formula  system  method  result
aqueous Hf(OH)3-NH2  before any attack on the bond shown by the dash, its lowest tautomer has a proton moved  ωB97M-V/SMD//B3LYP-D4  bond order (Wiberg) of the Hf–N linkage to the departing fragment 0.41; IAO partial charge of the central Hf 1.76 e; IAO partial charge of the leaving nitrogen atom -0.81 e; HOMO level -10.236 eV; LUMO energy level (E_LUMO, potentially a diffuse state) 0.649 eV
the second transition state in the aqueous cleavage of the Hf-N bond of Hf(OH)3-NHHf(OH)3 (a cluster model of the oxidised surface of a nitride of Hf) by H2O2 (keeping its O-O bond)  3 further explicit waters, etchant at 1 mol/L, a path on which the metal first binds the new group; at this point: Hf-O forms and H transfer  ωB97M-V/SMD//B3LYP-D4  bond order (Wiberg) of the Hf–N linkage to the departing fragment 0.38; IAO partial charge of the central Hf 1.66 e; IAO partial charge of the leaving nitrogen atom -0.98 e; bond order (Wiberg) of the nascent Hf–O bond 0.43
intermediate in the aqueous cleavage of the Hf-N bond of Hf(OH)3-NH2 (a cluster model of the oxidised surface of a nitride of Hf) by HCl  3 further explicit waters, etchant at 1 mol/L, its parts already together, a path on which the metal first binds the new group; at this point: with the bond whole and a new group other than water on the metal  ωB97M-V/SMD//B3LYP-D4  bond order (Wiberg) of the Hf–N linkage to the departing fragment 0.34; IAO partial charge of the central Hf 1.61 e; IAO partial charge of the leaving nitrogen atom -0.80 e; new-bond Hf–Cl Wiberg index 0.60
fifth transition state in the aqueous cleavage of the Hf-N bond of Hf(NH2)3-NHHf(NH2)3 (a cluster model of a nitrogen-rich nitride of Hf) by H3PO4  3 further explicit waters, etchant at 1 mol/L, a path on which the metal first binds the new group; at this point: Hf-N breaks  ωB97M-V/SMD//B3LYP-D4  bond order (Wiberg) of the Hf–N linkage to the departing fragment 0.05; IAO partial charge of the central Hf 1.66 e; IAO partial charge of the leaving nitrogen atom -0.95 e
intermediate in the aqueous cleavage of the Hf-N bond of Hf(NH2)3-NHHf(NH2)3 (a cluster model of a nitrogen-rich nitride of Hf) by HCl  3 further explicit waters, etchant at 1 mol/L, its parts already together, a path on which the metal first binds the new group; at this point: with the bond whole and a new group other than water on the metal  ωB97M-V/SMD//B3LYP-D4  bond order (Wiberg) of the Hf–N linkage to the departing fragment 0.48; IAO partial charge of the central Hf 1.43 e; IAO partial charge of the leaving nitrogen atom -0.95 e
transition state in the aqueous cleavage of the Hf-N bond of Hf(OH)3-NHHf(OH)3 (a cluster model of the oxidised surface of a nitride of Hf) by water  3 further explicit waters, in pure water, hydrolysis; at this point: Hf-N breaks  ωB97M-V/SMD//B3LYP-D4  bond order (Wiberg) of the Hf–N linkage to the departing fragment 0.06; IAO partial charge of the central Hf 1.78 e; IAO partial charge of the leaving nitrogen atom -0.99 e
first transition state in the aqueous cleavage of the Hf-N bond of Hf(NH2)3-NHHf(NH2)3 (a cluster model of a nitrogen-rich nitride of Hf) by H3PO4  3 further explicit waters, etchant at 1 mol/L, a path on which the metal first binds the new group; at this point: Hf-O forms  ωB97M-V/SMD//B3LYP-D4  bond order (Wiberg) of the Hf–N linkage to the departing fragment 0.87; IAO partial charge of the central Hf 1.58 e; IAO partial charge of the leaving nitrogen atom -1.04 e; bond order (Wiberg) of the nascent Hf–O bond 0.04